Computed values

| crystal | symmetry | system | theory | remark | result |
|---|---|---|---|---|---|
| Hg2TeS | P4/mmm | at the lattice parameters of Pb2TeS | r2SCAN | - | mean distance to the nearest neighbour 3.140 Å; mean distance from the Hg site to its 6 nearest neighbours 3.143 Å |
| MgTlH3 | Pm-3m | biaxial ε_∥ = +1%, (110) plane | PBE | - | static dielectric constant 103.8 |
| Bi5SbTe6 | P3m1 | - | HSE06@PBE | doubtful: the gap is so narrow that the bands may be crossed or inverted | theoretical smallest direct gap 0.119 eV |
| TiSi2O6 | C222 | biaxial ε_∥ = +1.2%, (100) plane | PET-MAD-S 1.6+D3(BJ) (machine-learned potential) | - | volume 15.7 Å³ per atom |
| sodium disulfide | Pm-3m | - | PBEsol | - | density of states within about 0.2 eV of the Fermi level 0.864 states/eV per atom; mean Fermi velocity 5.148 10⁵ m/s; energy relative to the P63/mmc structure 356.6 meV/atom |
| TiNbAlC | P-3m1 | - | SCAN | - | density of states within about 0.2 eV of the Fermi level 0.283 states/eV per atom |
| vacancy-ordered double perovskite cesium hafnium chloride | - | - | PET-OMat-S+D3(BJ) (machine-learned potential) | without LO-TO splitting | highest zone-center phonon 322 cm⁻¹ |
| PbLa3As3S | P-6m2 | - | PBEsol | - | volume 32.6 Å³ per atom |